DFT results

At the transition-state theory on ωB97M-V//PBE0-D3(BJ) level, the gas-phase reaction TaMe5 + NH3 → TaMe4(NH2) + CH4 (remark: not checked against measurements; the barrier from the reactants' complex may be much higher) shows a log10 of the rate per molecule in s⁻¹ under 100 Pa of the co-reactant (200 °C) of -2.3, a log10 of the rate per molecule in s⁻¹ under 100 Pa of the co-reactant (300 °C) of -1.4 and a log10 of the rate per molecule in s⁻¹ under 100 Pa of the co-reactant (400 °C) of -0.8.
At the transition-state theory on PBE0-D3(BJ) level, the gas-phase reaction Y(Me-amd)3 + H2O → Y(OH)(Me-amd)2 + HMe-amd (Me-amd: N,N'-dimethylacetamidinato) (remark: not checked against measurements; the saddle lies below the separated products; the reactants first form a complex; the barrier from the reactants' complex may be much higher) shows a log10 of the rate per molecule in s⁻¹ under 100 Pa of the co-reactant (200 °C) of 6.7, a log10 of the rate per molecule in s⁻¹ under 100 Pa of the co-reactant (300 °C) of 6.8 and a log10 of the rate per molecule in s⁻¹ under 100 Pa of the co-reactant (400 °C) of 6.0.